Computed values

HgSbP (space group P3m1), Bi substituting for Sb (Bi_{Sb}), on 1 of 9 sublattice sites
functional: DFT (r2SCAN)
density of states within about 0.4 eV of the Fermi level: 0.285 states/eV per atom

monoclinic LaTaO4 (space group P21/c), Sn substituting for Ta, 1 in 4
functional: DFT (r2SCAN)
lattice constant a: 7.693 Å
lattice constant b: 5.581 Å
lattice constant c: 7.841 Å
mean distance from the doped site to its 6 nearest neighbours: 2.060 Å
change in volume per atom: 0.818 %

AgBrCl, 2D slab
functional: optB88-vdW
remark: doubtful
work function: 6.27 eV

anticotunnite Li2O, Re substituting for Li (Re_{Li}) (3-fold site), 12.5% Re doping
functional: DFT (r2SCAN)
mean distance from the doped site to its 3 nearest neighbours: 2.122 Å
change in volume per atom: 21.78 %